Calculated properties

At the GGA-PBEsol level, CaH4O2Br2 (C2/m) shows a mean distance from the Ca site to its 2 nearest neighbours of 2.289 Å.